PBEsol run on magnesium boron nitride (Mg3BN3) (space group P4/mmm, #123), substitutional phosphorus impurity at the boron site, 1 out of 8 (remark: doubtful: the moment doesn't fit the electron count, so bands are partly filled on this k-mesh) finished: theoretical largest spacing between adjacent energy levels near the Fermi level = 0.734 eV, theoretical electronic gap between occupied and empty levels = 0.000 eV
r2SCAN run on ScAsTe (space group P4/nmm), P substituting for As, 1 in 8 finished: unit cell dimension a = 3.887 Å, length of lattice vector c = 8.835 Å, average of the 8 shortest interatomic distances from the doping site = 2.793 Å, per-atom volume change ΔV/V0 = -0.519 %
MEAM (force field) run on CoPt5 (space group Cmmm) finished: cell volume per atom = 14.6 Å3/atom
HISS run on Ag1 Bi2 Cl1 Se3 (010) (space group P2_1/m, #11), 6.1 Å thin film (remark: doubtful: it includes the strain energy of another functional's geometry) finished: surface energy per unit area = 0.42 J m⁻²